First-principles data

## added boron atom in amorphous TaN, in one cell, at the highest saddle of the easiest endless path, with nearby atoms N 2.03, Ta 2.08, Ta 2.13, Ta 2.26, Ta 2.27, Ta 2.28, Ta 2.53 Å away
r2SCAN results
remark: a learned potential made the glass
B net atomic charge (Bader partitioning): -1.23 e
rough estimate of the partial volume of boron: 12.6 Å³
maximum host-atom displacement (N atom): 0.99 angstrom

## bare (0001) β-Si3N4, B atom (in B2H5; bonded to 3 H and B, and to N of the surface; B-B 1.85 Å, B-surface N 1.59 Å) of reacted B2H6 (split into B2H5 (on N and Si) and H (on Si)), adsorption density 0.67 nm⁻²
r2SCAN on r2SCAN+rVV10 geometries results
remark: the surface is metastable, as it has a lower form; other products may be lower
ground-state Bader charge of B: 1.86 e
net Bader charge of the core-ionized boron atom, core-hole charge included: 0.17 e
screening electrons gained by the adsorbate with the core hole (Bader count, which overstates charge transfer): 0.65